Simulation summary

compound; case; theory; remark; result
α-quartz SiO2(0001) with 9.7 geminal silanol groups per nm²; reaction O-H* + SiH3(NiPr2) → O-SiH3* + HNiPr2 (first ligand exchange), 1.44 nm² surface cell; r2SCAN+rVV10; -; new Si-O bond length in the product 1.66 Å
gaseous tert-butanethiol (tBuSH); C atom (bonded to 3 C and S), molecule in isolation; CCSD(T) with a fixed core hole on r2SCAN+rVV10 geometries; -; C 1s core-level shift with respect to C bound to 4 H atoms in gaseous CH4 0.50 eV
amorphous indium-gallium oxide (1:5 In:Ga); "In atom (with a share of the trapped electrons; neighbours O at 2.11, 2.13, 2.18, 2.42 and 2.43 Å; nearest metal Ga at 2.63 Å; 3.1 Å from the defect) at interstitial H (charge -1; as a hydroxyl; nearest metals Ga at 2.5 Å, Ga at 2.5 Å, Ga at 2.6 Å, Ga at 2.6 Å and Ga at 2.9 Å)"; LAK ΔSCF on r2SCAN geometries; "not checked against measurements; a learned potential made the glass; metals trap two of the electrons, and in HSE06 such forms are almost never as stable as charge +1; includes a lasting rearrangement of the glass; without the cell's charged background, about 0.2 eV higher per unit of positive charge"; In 3d core-level shift (CLS) from the mean In binding energy in the pristine film -0.51 eV
monoclinic zirconium(IV) oxide; nitrogen at the oxygen position next to silicon at the zirconium position, charge +2, spin 1/2, on the O site with 3 Zr at a mean 2.09 Å, about C1 symmetry, nucleus: Zr with 7 O at 2.04 to 2.33 Å, 4.4 Å from the atom with the most spin; DD-PBE0 on HSE06 geometries; the isotropic part lacks core polarization; ⁹¹Zr dipolar hyperfine term T (A∥ = a_iso + 2T) -0.71 MHz
4H-SiC(0001) with one OH on every top-layer Si atom; ordered monolayer of the silanetriol C11H27NO3Si (O-H* + R-Si(OH)3 → O-Si(OH)2R* + H2O, R = 11-aminoundecyl), coverage 4.07 molecules nm⁻², 1 per surface cell; rev-vdW-DF2; "this kind of calculation missed its lab check; on the hexagonally stacked one of this polytype's two terraces; the silanes aren't cross-linked"; ML thickness (top atom of uncoated substrate to top atom of film, leaving out H) 13.2 Å
the gas-phase protolysis SnCl2 + CH3SH → Sn(CH3S)Cl + HCl; -; PW6B95-D3(BJ)//ωB97X-D3(BJ); "the same calculation in ωB97M-V missed its lab check on activation energies; the saddle lies below the separated products"; activation enthalpy at 298 K relative to the separated reactants on the singlet surface 8.6 kJ/mol
gallium mononitride; lithium at the gallium position next to tin at the gallium position, charge -1, Cs symmetry, local vibrational mode: the 9th highest of 9, in a phonon gap; r²SCAN; its lab check passed, but had no case like this; "harmonic wavenumber ν̃ 412 cm⁻¹; harmonic mode frequency ω (defect Li as ⁶Li instead of ⁷Li) 422 cm⁻¹; harmonic vibrational frequency with one ¹⁴N atom 2.03 Å from the defect's Li replaced by ¹⁵N 409 cm⁻¹"
gaseous Ir(OH); name: hydroxoiridium; G0W0@ωB97X-D3(BJ)//ωB97X-D3(BJ); not checked against measurements; "ionization energy of occupied level 1, counted from the highest, degenerate levels grouped 8.2 eV; ionization energy of occupied level 2, counted from the highest, degenerate levels grouped 8.8 eV; ionization energy of occupied level 3, counted from the highest, degenerate levels grouped 9.0 eV; ionization energy of occupied level 4, counted from the highest, degenerate levels grouped 9.2 eV; ionization energy of occupied level 5, counted from the highest, degenerate levels grouped 9.6 eV; ionization energy of occupied level 6, counted from the highest, degenerate levels grouped 9.9 eV"